DFT results

According to DLPNO-CCSD(T)/CBS//B3LYP-D4 plus ωB97M-V/SMD solvation, the hydrolytic cleavage of the Si-O bond in aqueous Si(CH3)3-OSiH3 (a cluster representing a low-k OSG dielectric) (adduct-free direct route in pure H₂O, 3 explicit waters in addition to the reactants) (remark: this method missed its lab check) has a Gibbs free energy of the reactant complex relative to the separated reactants at 25 °C of 24.3 kJ mol⁻¹, a ΔG(separated reactants → TS, 25 °C) for concerted Si–O bond formation and cleavage with 4 H transfers of 163.6 kJ mol⁻¹ and a Gibbs free energy of the product complex relative to the separated reactants at 25 °C of 35.5 kJ mol⁻¹.
According to ωB97M-V/SMD//B3LYP-D4, the aqueous oxidation of the Si-Sn bond of SiH3-SnH3 (a cluster model of SiGeSn) by HO2⁻ (3 further explicit waters, etchant at 1 mol/L, multistep oxidation) (remark: this method missed its lab check) has a Gibbs free energy of the reactant complex relative to the separated reactants at 25 °C of 16.8 kJ mol⁻¹, an activation free energy from the separated reactants to the first transition state (Si–O bond formation) at 25 °C of 30.7 kJ mol⁻¹, a ΔGIM relative to the sum of the isolated reactants (adduct intermediate, T = 25 °C) of 18.3 kJ mol⁻¹, a Gibbs free energy of TS2 (Sn–O bond formation, Si–Sn and O–O bond cleavage, H transfer) relative to the separated reactants at 25 °C of 42.1 kJ mol⁻¹ and a Gibbs free energy of the product complex relative to the separated reactants at 25 °C of -408.5 kJ mol⁻¹.
At the LC-ωPBE-D3(BJ)/SMD//B3LYP-D4 level, the aqueous cleavage of the Ge-Si bond of GeH2-Si on an edge of a ten-atom cage cut from silicon and capped with H, as on a (100) face, with Si elsewhere (a cluster model of SiGe) by HF (3 extra explicit H2O, [etchant] = 1 M, direct route, no adduct) (remark: this method missed its lab check) shows a Gibbs free energy of the reactant complex relative to the separated reactants at 25 °C of 26.0 kJ mol⁻¹, a Gibbs energy at 25 °C of the activated complex (formation of Ge–F, rupture of Ge–Si, 4 hydrogen transfers) taking the separated reactants as zero of 185.0 kJ mol⁻¹ and a Gibbs free energy of the product complex relative to the separated reactants at 25 °C of 47.5 kJ mol⁻¹.
At the LC-ωPBE-D3(BJ)/SMD//B3LYP-D4 level, the aqueous-phase silicon–germanium bond oxidation of Si(GeH3)(OH)2-GeH3 (a model cluster for SiGe) with H2O2 as the oxidizing agent and H3O⁺ present (3 additional explicit water molecules, 1 M preassociated etchant, stepwise oxidation) (remark: this method missed its lab check) shows a Gibbs free energy of the reactant complex relative to the separated reactants at 25 °C of 4.6 kJ mol⁻¹, a G_rel of the 1st TS (Si–O formation with 2-fold H transfer, 25 °C, separated reactants as reference) of 53.1 kJ mol⁻¹, a ΔGIM relative to the sum of the isolated reactants (adduct intermediate, T = 25 °C) of 49.2 kJ mol⁻¹, a Gibbs free energy of TS2 (Ge–O bond formation, Si–Ge and O–O bond cleavage, H transfer) relative to the separated reactants at 25 °C of 94.3 kJ mol⁻¹ and a Gibbs free energy of the product complex relative to the separated reactants at 25 °C of -463.6 kJ mol⁻¹.
At the PBE0-D3(BJ)/SMD//B3LYP-D4 level, F⁻ attack on the germanium model cluster GeH(GeH3)F-GeH3 with Ge–Ge bond rupture in aqueous solution (3 extra explicit H2O, [etchant] = 1 M, associative pathway) (remark: this method missed its lab check) shows a Gibbs free energy of the reactant complex relative to the separated reactants at 25 °C of 37.6 kJ mol⁻¹, a relative free energy ΔG of the adduct IM1 at 25 °C (separated reactants taken as zero) of 26.5 kJ mol⁻¹, a Gibbs energy ΔG of transition state 3 (hydrogen transfer step) with respect to infinitely separated reactants at 25 °C of 129.6 kJ mol⁻¹ and a Gibbs free energy of the product complex relative to the separated reactants at 25 °C of 31.8 kJ mol⁻¹.
According to r2SCAN-D4/SMD//B3LYP-D4, aqueous-phase Ti–N bond scission by Cl⁻ in the model cluster Ti(OH)3-NHTi(OH)3 for the oxidised surface of titanium nitride (3 additional explicit H₂O, etchant at 1 mol L⁻¹, path starting with binding of the new group at the metal center) (remark: this method missed its lab check; includes the metal's uptake of water; the metal may hold too few waters; forms with a further bridge, which can be much lower, were left out) has a Gibbs free energy of the reactant complex relative to the separated reactants at 25 °C of -22.1 kJ mol⁻¹, an activation free energy from the separated reactants to the first transition state (Ti–Cl bond formation) at 25 °C of 33.4 kJ mol⁻¹, a ΔG(INT1) at 25 °C relative to separated reactants (scissile bond intact, incoming non-water ligand coordinated to the metal) of 20.0 kJ mol⁻¹, a G(TS2, 2 H transfers) − G(separated reactants) at 25 °C of 72.1 kJ mol⁻¹, a Gibbs free energy change at 25 °C from the separated reactants to the second intermediate, with the bond intact and a new non-water ligand on the metal center of -20.1 kJ mol⁻¹ and a relative Gibbs energy of TS3 (Ti-N scission, 25 °C, separated reactants = 0) of -5.2 kJ mol⁻¹.
According to ωB97M-V/SMD//B3LYP-D4, the aqueous-phase hydrolysis of the Sn-O linkage by H3O⁺ in the Sn(OH)3-OSn(OH)3 cluster representing SnO2 (no further explicit waters, etchant at 1 mol/L, hydrolysis) (remark: this method missed its lab check; includes the metal's uptake of water; the metal may hold too few waters; with so few waters the separated reactants lie too high, so the etchant seems too reactive; forms with a further bridge, which can be much lower, were left out) has a Gibbs free energy of the reactant complex relative to the separated reactants at 25 °C of -60.6 kJ mol⁻¹, a Gibbs energy of the transition state relative to the separated reactants (Sn-O breaks and H transfer, 25 °C) of -9.8 kJ/mol and a Gibbs free energy of the product complex relative to the separated reactants at 25 °C of -15.3 kJ mol⁻¹.
At the PBE0-D3(BJ)/SMD//B3LYP-D4 level, the aqueous cleavage of the Si-O bond of Si(OH)3-OAl(OH)3⁻ (a cluster model of a silicate of Al) by water (helped by H3PO4) (3 extra explicit H2O, [etchant] = 1 M, associative pathway) (remark: this method missed its lab check; includes the metal's uptake of water; the metal may hold too few waters; forms with a further bridge, which can be much lower, were left out) shows a Gibbs free energy of the reactant complex relative to the separated reactants at 25 °C of -16.6 kJ mol⁻¹, an activation free energy from the separated reactants to the first transition state (Si–O bond formation) at 25 °C of 65.6 kJ mol⁻¹, a relative free energy ΔG of the adduct IM1 at 25 °C (separated reactants taken as zero) of 49.7 kJ mol⁻¹, a ΔG(IM2) relative to isolated reactants (adduct, T = 25 °C) of 41.2 kJ mol⁻¹, a relative Gibbs energy of TS3 (Si-O scission, 25 °C, separated reactants = 0) of 48.2 kJ mol⁻¹ and a Gibbs free energy of the product complex relative to the separated reactants at 25 °C of -9.7 kJ mol⁻¹.
According to PBE0-D3(BJ)/SMD//B3LYP-D4, aqueous Si-O scission with HF as the etching species (Si(OH)3-OSi(OSiH3)3 cluster for SiO2) (3 extra explicit H2O, [etchant] = 1 M, associative pathway) (remark: this method missed its lab check) has a Gibbs free energy of the reactant complex relative to the separated reactants at 25 °C of 15.4 kJ mol⁻¹, a G_rel of the 1st TS (Si–F formation with 3-fold H transfer, 25 °C, separated reactants as reference) of 63.0 kJ mol⁻¹, a relative free energy ΔG of the adduct IM1 at 25 °C (separated reactants taken as zero) of 16.5 kJ mol⁻¹, a ΔG(IM2) relative to isolated reactants (adduct, T = 25 °C) of 30.2 kJ mol⁻¹, a Gibbs energy ΔG at 25 °C of transition state 3 (silicon–oxygen bond cleavage accompanied by hydrogen transfer) referenced to infinitely separated reactants of 45.1 kJ mol⁻¹ and a Gibbs free energy of the product complex relative to the separated reactants at 25 °C of 9.5 kJ mol⁻¹.
According to ωB97M-V/SMD//B3LYP-D4, the Si(GeH3)(OH)2-H + H2O2 reaction (aqueous Si-H oxidation, cluster model of SiGe) (3 extra explicit H2O, [etchant] = 1 M, multistep oxidation pathway) (remark: this method missed its lab check) has a Gibbs free energy of the reactant complex relative to the separated reactants at 25 °C of 20.0 kJ mol⁻¹, a ΔGIM relative to the sum of the isolated reactants (adduct intermediate, T = 25 °C) of 78.4 kJ mol⁻¹, a free energy of the second transition state (H–O bond forming, Si–H and O–O bonds breaking, hydrogen transfer) with respect to the isolated reactants at 25 °C of 124.2 kJ mol⁻¹ and a Gibbs free energy of the product complex relative to the separated reactants at 25 °C of -436.6 kJ mol⁻¹.
At the DLPNO-CCSD(T)/CBS//B3LYP-D4 plus ωB97M-V/SMD solvation level, the aqueous-phase oxidation of SiHF2-SiH3 (a model cluster for silicon) by HO2⁻ at the Si-Si bond (3 extra explicit H2O, [etchant] = 1 M, multistep oxidation pathway) (remark: this method missed its lab check) shows a Gibbs free energy of the reactant complex relative to the separated reactants at 25 °C of 24.5 kJ mol⁻¹, a relative free energy ΔG of the adduct IM1 at 25 °C (separated reactants taken as zero) of 10.5 kJ mol⁻¹, a Gibbs energy of the second transition state relative to the separated reactants (Si-O forms and Si-O breaks, 25 °C) of 26.2 kJ/mol, a Gibbs energy of the second intermediate relative to the separated reactants (with the bond whole, 25 °C) of 10.3 kJ/mol, a relative Gibbs energy of intermediate 3 (adduct, 25 °C, separated reactants = 0) of -45.4 kJ mol⁻¹ and a Gibbs energy of the fourth transition state relative to the separated reactants (Si-O forms, Si-Si breaks and O-O breaks, 25 °C) of -19.5 kJ/mol.
According to ωB97M-V/C-PCM//B3LYP-D4, the Si-O bond-breaking step in wet etching of SiO2 (modeled by the SiF3-OSi(OH)3 cluster) by liquid water (neat H₂O, associative path, 3 added explicit H₂O) (remark: this method missed its lab check) has a Gibbs free energy of the reactant complex relative to the separated reactants at 25 °C of 7.7 kJ mol⁻¹, an activation free energy from the separated reactants to the first transition state (Si–O bond formation) at 25 °C of 22.1 kJ mol⁻¹, a relative free energy ΔG of the adduct IM1 at 25 °C (separated reactants taken as zero) of 11.2 kJ mol⁻¹, a ΔG(IM2) relative to isolated reactants (adduct, T = 25 °C) of 19.9 kJ mol⁻¹, a Gibbs energy ΔG of transition state 3 (hydrogen transfer step) with respect to infinitely separated reactants at 25 °C of 38.0 kJ mol⁻¹ and a relative Gibbs energy of intermediate 3 (adduct, 25 °C, separated reactants = 0) of 30.2 kJ mol⁻¹.
At the PBE0-D3(BJ)/SMD//B3LYP-D4 level, the aqueous cleavage of the B-F bond of [B(OH)2F-F]⁻ by acid hydrolysis with H3O⁺ (3 further explicit waters, etchant at 1 mol/L, dissociative path) (remark: this method missed its lab check) shows a Gibbs free energy of the reactant complex relative to the separated reactants at 25 °C of -6.1 kJ mol⁻¹, a Gibbs energy of the first transition state relative to the separated reactants (B-F breaks and H transfer, 25 °C) of 42.6 kJ/mol, a ΔG of INT relative to isolated reactants at 25 °C (bond broken, vacated site empty) of 16.2 kJ mol⁻¹, a free energy of the second transition state (formation of the B–O bond) relative to the isolated reactants at 25 °C of 43.4 kJ mol⁻¹ and a Gibbs free energy of the product complex relative to the separated reactants at 25 °C of 16.7 kJ mol⁻¹.
According to PBE0-D3(BJ)/SMD//B3LYP-D4, the aqueous cleavage of the Si-N bond of Si(OH)3-N(SiH3)2 (a cluster model of silicon nitride) by water (helped by NH3) (3 further explicit waters, etchant at 1 mol/L, associative path) (remark: this method missed its lab check) has a Gibbs free energy of the reactant complex relative to the separated reactants at 25 °C of 2.5 kJ mol⁻¹, a ΔG_TS1 referenced to the separate reactants (Si–O bond making and H transfer, T = 25 °C) of 56.7 kJ mol⁻¹, a ΔGIM relative to the sum of the isolated reactants (adduct intermediate, T = 25 °C) of 47.5 kJ mol⁻¹, a relative Gibbs energy of TS2 (Si-N cleavage and H transfer, 25 °C, separated reactants = 0) of 70.4 kJ mol⁻¹ and a Gibbs free energy of the product complex relative to the separated reactants at 25 °C of -8.9 kJ mol⁻¹.
At the r2SCAN-D4/SMD//B3LYP-D4 level, the aqueous cleavage of the Si-Ge bond of Si(GeH3)(OH)2-GeH3 (a cluster model of SiGe) by H3PO4 (3 further explicit waters, etchant at 1 mol/L, associative path) (remark: this method missed its lab check) shows a Gibbs free energy of the reactant complex relative to the separated reactants at 25 °C of 9.0 kJ mol⁻¹, an activation free energy from the separated reactants to the first transition state (Si–O bond formation) at 25 °C of 61.0 kJ mol⁻¹, a relative free energy ΔG of the adduct IM1 at 25 °C (separated reactants taken as zero) of 52.8 kJ mol⁻¹, a ΔG_TS2 relative to the free reactants (Si-Ge breaking, T = 25 °C) of 71.7 kJ mol⁻¹, a G(INT2) − G(separated reactants) at 25 °C (bond broken, new group on the center) of 49.5 kJ mol⁻¹ and a Gibbs free energy of the product complex relative to the separated reactants at 25 °C of -79.3 kJ mol⁻¹.
According to r2SCAN-D4/SMD//B3LYP-D4, the aqueous cleavage of the Ge-O bond of GeCl(OH)2-OGeH3 (a cluster model of GeO2) by HF (3 further explicit waters, etchant at 1 mol/L, associative path) (remark: this method missed its lab check) has a Gibbs free energy of the reactant complex relative to the separated reactants at 25 °C of 12.4 kJ mol⁻¹, a G_rel of the 1st TS (Ge–F formation with 2-fold H transfer, 25 °C, separated reactants as reference) of 24.3 kJ mol⁻¹, a relative free energy ΔG of the adduct IM1 at 25 °C (separated reactants taken as zero) of 3.2 kJ mol⁻¹, a G(TS2) − G(separated reactants) for H transfer at 25 °C of 5.3 kJ mol⁻¹, a ΔG(IM2) relative to isolated reactants (adduct, T = 25 °C) of 8.4 kJ mol⁻¹ and a relative Gibbs energy of TS3 (Ge-O scission, 25 °C, separated reactants = 0) of 30.5 kJ mol⁻¹.